ordered Mo₀.₅W₀.₅C (P6̄m2, hexagonal), cell parameters taken from TaWC₂
functional: DFT-PBEsol
ρab (phonon-limited, 300 K): 10.73 μΩ cm
ρph(300 K) along c: 15.70 μΩ cm
λ: 0.176
electron mean free path (EMFP) at room temperature: 19.25 nm